First-principles data

| crystal | system | method | remark | hydrogen insertion energy referenced to H₂ at 0 K, uncorrected [eV] |
|---|---|---|---|---|
| a shorted capacitor of polar (Pca21) Hf0.5Zr0.5O2 (001) between Ti-ended TiN(111) electrodes | 8 cation planes thick, ordered alloy, rock-salt TiN strained to fit the film, abrupt single-domain model, polarization counted from cubic fluorite, polarized from bottom to top, with one added H atom between cation planes 1 and 2 from the bottom, one per 79 Å², neutral cell | PBEsol with a finer k-mesh on r²SCAN+rVV10 geometries | not checked against measurements; the defect may be spread over several sites; the film became distorted at an interface | 0.10 |
| short-circuited TiN(111)/Al₀.₆₇Sc₀.₃₃N(0001)/TiN(111) capacitor with a wurtzite film and Ti-terminated electrodes | 8 cation planes thick, ordered alloy with zigzag chains of the rarer cation, rock-salt TiN strained to fit the film, abrupt single-domain model, polarized from bottom to top, with one added H atom in the layer of cation plane 3 from the bottom, one per 55 Å², neutral cell | PBEsol with a finer k-mesh on r²SCAN+rVV10 geometries | not checked against measurements; the electrode is strained by up to 5.6% | 1.42 |
| wurtzite Al₀.₆₇Sc₀.₃₃N(0001) film sandwiched between two Pt(111) electrodes under short-circuit boundary conditions | 8 cation planes thick, ordered alloy with zigzag chains of the rarer cation, fcc Pt strained to fit the film, abrupt single-domain model, polarized from bottom to top, with one added H atom in the layer of cation plane 6 from the bottom, one per 55 Å², neutral cell | PBEsol on r²SCAN+rVV10 geometries | not checked against measurements | 0.29 |